Computed values

Formula & Symmetry & Theory & Result \\
\hline
MnTiO4 & Cmmm & r²SCAN+rVV10 & D$_{calc}$ 4.73 g/cc; decomposition energy (negative if stable) 17 meV atom⁻¹; atomization energy per atom 6.01 eV per atom \\
Mn2(OH)3I & P21/m & r²SCAN+rVV10 & D$_{calc}$ 3.78 g/cc; decomposition energy (negative if stable) -32 meV atom⁻¹; atomization energy per atom 4.01 eV per atom \\
GdNaSiSe$_4$ & Pnma & r²SCAN & D$_{calc}$ 4.47 g/cc; decomposition energy (negative if stable) 44 meV atom⁻¹; atomization energy per atom 4.14 eV per atom \\
half-Heusler CoTaSb & - & GGA-PBE & D$_{calc}$ 11.30 g/cc; decomposition energy (negative if stable) 111 meV atom⁻¹; atomization energy per atom 5.40 eV per atom; DOS at E$_F$ 1.07 per eV per atom \\